Within r2SCAN+rVV10, tetragonal Sn(100)/ZrSi2-type HfGe₂(021) is found to have a work of separation of 1.00 J/m², a shortest distance across of 2.76 Å and a contact potential of -0.637 eV.
Within r2SCAN+rVV10, rhombohedral RbLuO₂(101̄4)/cubic NaF(100) is found to have a work of separation of 0.624 J/m², a shortest distance across of 2.30 Å and an interface dipole of -0.236 eV.
Within r2SCAN+rVV10, pyrite-type PdSb₂(110)/tetragonal Sn(100) is found to have a work of separation of 1.41 J/m², a shortest distance across of 2.68 Å and a contact potential of 0.281 eV.
Within r2SCAN+rVV10, fcc Au(110)/hexagonal YCuO₂(112̄2), lattice match 3 (remark: this method failed a lab check: work of separation) is found to have a work of separation of 1.24 J/m².
Within r2SCAN+rVV10, tetragonal MoO₂(101)/cubic ZnSe(110) (remark: this method failed a lab check: work of separation) is found to have a work of separation of 0.580 J/m².
Within r2SCAN+rVV10, tetragonal Zn₃P₂(101)/hexagonal SrIn₂P₂(0001) is found to have a work of separation of 1.01 J/m², a shortest distance across of 2.57 Å and an interface dipole of 0.0327 eV.
Within r2SCAN+rVV10, Fm-3m Au(100) on Pm-3m BaNbO3(100), fit 2 is found to have a work of separation of 1.82 J/m², a shortest distance across of 3.52 Å and a contact potential of 3.03 eV.
hexagonal Mg(0001)/L21 Co₂FeAl(111) was studied in r2SCAN+rVV10, where its work of separation equals 2.79 J/m², its shortest distance across equals 2.53 Å and its contact potential equals -0.204 eV.
orthorhombic YGe(111)/cubic CaO(100) was studied in r2SCAN+rVV10 (remark: this method failed a lab check: work of separation), where its work of separation equals 0.871 J/m².
Within r2SCAN+rVV10, cubic GaSb(110)/half-Heusler YNiSb(110), lattice match 2 is found to have a work of separation of 1.49 J/m², a shortest distance across of 2.37 Å and an interface dipole of 0.803 eV.
Within r2SCAN+rVV10, P-3m1 PtSe2(0001) on R3m InSe(0001) (remark: this method failed a lab check: work of separation) is found to have a work of separation of 0.245 J/m².
Within r2SCAN+rVV10, tetragonal MoO₂(100)/hexagonal Hf(0001), lattice match 3 is found to have a work of separation of 4.07 J/m², a shortest distance across of 2.06 Å and a contact potential of 1.56 eV.
orthorhombic Ru₂Si(010)/half-Heusler ZrCoBi(110) was studied in r2SCAN+rVV10 (remark: this method failed a lab check: work of separation), where its work of separation equals 3.48 J/m².
D0a TaNi₃(100)/cubic NiAl(110) was studied in r2SCAN+rVV10, where its work of separation equals 4.41 J/m², its shortest distance across equals 2.42 Å and its contact potential equals 0.0458 eV.
Within r2SCAN+rVV10, Fm-3m TiN(100) on Pa-3 RuTe2(100) (remark: this method failed a lab check: work of separation) is found to have a work of separation of 0.770 J/m².
Within r2SCAN+rVV10, fcc Al(100)/cubic In₂O₃(110) (remark: this method failed a lab check: work of separation) is found to have a work of separation of 2.17 J/m².
Within r2SCAN+rVV10, cubic Si(111)/cubic BP(111)B, lattice match 2 is found to have a work of separation of 2.45 J/m², a shortest distance across of 1.98 Å and an interface dipole of -0.0860 eV.
tetragonal Ti₅Te₄(100)/monoclinic MgWO₄(110) was studied in r2SCAN+rVV10 (remark: this method failed a lab check: work of separation), where its work of separation equals 0.819 J/m².
Within r2SCAN+rVV10, hexagonal Hf(101̄1)/β-Ba₂TiO₄(010), lattice match 3 (remark: this method failed a lab check: work of separation) is found to have a work of separation of 1.06 J/m².
tetragonal AgInSe₂(101)/orthorhombic AlGaN₂(100) [wurtzite (11-20)] was studied in r2SCAN+rVV10, where its work of separation equals 1.07 J/m², its shortest distance across equals 2.18 Å and its interface dipole equals 0.561 eV.
Within r2SCAN+rVV10, kagome CoSn(0001)/cubic InSb(111)A (remark: this method failed a lab check: work of separation) is found to have a work of separation of 2.39 J/m².
Pnna GeAsSe(001) on Pbca HfO2(010), fit 2 was studied in r2SCAN+rVV10, where its work of separation equals 0.567 J/m², its shortest distance across equals 2.63 Å and its interface dipole equals -1.03 eV.
Within r2SCAN+rVV10, P-4m2 HgCdTe2(112) [zincblende (110)] on Pnma CaSc2O4(001), fit 2 is found to have a work of separation of 0.618 J/m², a shortest distance across of 2.20 Å and an interface dipole of 0.533 eV.
tetragonal Sr₂Nb₅O₉(001)/hexagonal ZrB₂(101̄1) was studied in r2SCAN+rVV10, where its work of separation equals 2.02 J/m², its shortest distance across equals 2.23 Å and its contact potential equals -1.25 eV.